Task: estimate the PET-OMat-S (machine-learned potential) result for MnFe14Co (Cmmm) (+0.5% uniaxial strain along [100]).
Answer: ΔE vs. the undeformed cell 0.141 meV/atom and applied uniaxial stress (σ > 0 for tension) 0.776 GPa